Crystal & Space group & Functional & Calculated VBM–CBM gap [eV] \\
\hline
La$_2$AsTe & R-3m & OFR2 & 0.00 \\